Computed values

Q: What does harmonic transition-state theory on rev-vdW-DF2 give for *RuOF4 → *RuOF3 + *F on C2H5*-precovered Ru(0001), 4.9 C2H5* nm⁻² (lateral cell area: 1.02 nm²) (remark: this method missed its lab check on clean surfaces' barriers; the layer has a lower arrangement that the search missed; the layer rearranges into a higher form than its reference, and a lower one may exist; the search may have missed a lower arrangement of the layer; the barrier may be far too high, as the top wasn't joined to the reactant; any barrier to entering the layer is left out; no saddle, as the path falls straight to the products; may be too fast, as any rise to the separated fragments isn't counted)?
A: The log10 of the reaction probability per collision from the gas (300 °C, if the layer doesn't block it) is 0.0.

Task: estimate the harmonic transition-state theory on optB88-vdW//rev-vdW-DF2 result for the reaction O2* → 2 O* on Ir(111) precovered with 7.8 CO per nm² (1.03 nm² cell) (remark: the same calculation in rev-vdW-DF2 missed its lab check on clean surfaces' barriers; any barrier to entering the layer is left out).
Answer: log10 of the reaction probability per collision from the gas (300 °C, if the layer doesn't block it) 0.0